First-principles data

AuRbSe (Cmcm, #63), (100) surface plane, 13.5 Å thick layer / LDA / calculated Eg (direct): 1.479 eV
Na2ZrCl6 (R-3) / LDA / calculated Eg (direct): 3.470 eV
Ac₂CsF₇ (Cmmm, #65) / r2SCAN / calculated Eg (direct): 6.441 eV
WTiSi2C4 (P3m1), (11-20) surface, 6.3 Å film / rev-vdW-DF2 / calculated Eg (direct): 0.197 eV
BiFrNa₂, (010) thin film, ≈8-Å-thick layer, indices in the ordered crystal's lattice basis / HSE06 / calculated Eg (direct): 0.586 eV
AuBa₂Sb, (110) thin film, roughly 12 angstroms thick, using the ordered phase's crystallographic axes, outermost antimony atoms replaced by arsenic / PBEsol / calculated Eg (direct): 0.651 eV
AuBr₄Tl (C2/m, #12), two-dimensional crystal, 3-layer-thick film / HISS+SOC / calculated Eg (direct): 2.184 eV
Cl₄OsSc₄ (C2/c, #15) / HSE06 / calculated Eg (direct): 1.494 eV